Calculated properties

PBE gives the (100) surface of PtPdF8 in C2 (13.5 Å film) a computed electronic band gap of 0.00 eV.